crystal, symmetry, method, shear modulus [GPa], Young's modulus of elasticity [GPa]
In₂VO₄(AsO₄), #38, r2SCAN+rVV10, 45, 116
W₃TcC₄, #187, r2SCAN, 294, 708
TiVC₂, #141, r2SCAN, 217, 522
Ba₃Ge₄Te, #140, r2SCAN+rVV10, 18, 45